Simulation summary

Calculations on ScY2AlN4 [P4mm, No. 99] (fixed ScIn2AlN4 cell) with TPSS (remark: doubtful: the gap is so narrow that the bands may be crossed or inverted) yield a calculated bandgap energy of 0.02 eV.